Within r²SCANh, monoclinic calcium magnesium gold iodide (CaMgAuI5) [#12] is found to have a net moment of 0.00 μB per atom.

trigonal FeNi9Ga2 intermetallic [#164] was studied in DFT (r2SCAN), where its shear modulus equals 100 GPa and its Young's modulus equals 258 GPa.

Within DFT (r2SCAN), hexagonal InGaO3 [P63/mmc] is found to have an energy of formation of -1.97 eV per atom.

Within DFT (r2SCAN), tetragonal scandium titanium nitride (Sc2TiN3) [#139] is found to have a shear modulus of 184 GPa and a Young's modulus of 437 GPa.

Within r²SCAN+rVV10, against HSE06's band edges, H at an interstitial site in monoclinic thallium bismuth iodide (Tl3BiI6) [#14] is found to have a defect's deepest level, from the nearer band edge of 1.48 eV, a defect's donor level, below the conduction-band bottom of 1.48 eV and a defect's acceptor level, above the valence-band top of 1.49 eV.

Within r²SCAN+U, monoclinic Mn8Sb15O33As [#6] is found to have a calculated band gap of 1.79 eV.

Within DFT (r2SCAN), the (100) face of orthorhombic tantalum molybdenum sulfide (TaMoS4) [#51] is found to have a surface energy of 0.04 J/m².

Within DFT (r2SCAN), orthorhombic zinc tin oxide (ZnSn2O5) [#63] is found to have a bulk modulus of 160 GPa.